formula & case & functional & remark & log10 uptake-rate ratio, Pt(111) over SiO2, at 250 °C (lower bound) & log10 uptake-rate ratio, Pt(111) over SiO2, at 350 °C (lower bound) & upper bound of log_10(r_Pt(111)/r_SiO2), r = uptake rate, at 250 °C & upper bound of log_10(r_Pt(111)/r_SiO2), r = uptake rate, at 350 °C \\
\hline
bare Pt(111) as against amorphous SiO2 with 4.1 × 10¹⁴ OH/cm² & initial uptake of HfCl4 after the inhibitor aniline (100 Pa; a layer with a one-molecule gap in each cell wherever it stays), precursor partial pressure 10 Pa & transition-state theory on optB88-vdW//r2SCAN+rVV10 (no better than guessing on published processes) & r2SCAN+rVV10 missed its lab check on sticking probabilities; first steps on ideal surfaces, not a film's selectivity; one patch of a glass that a learned potential made; the limits are for a further step that takes 1 s or no time; the slab has a lower form; this approach missed its lab check on selectivity & -3.1 & -5.1 & 0.0 & 0.1 \\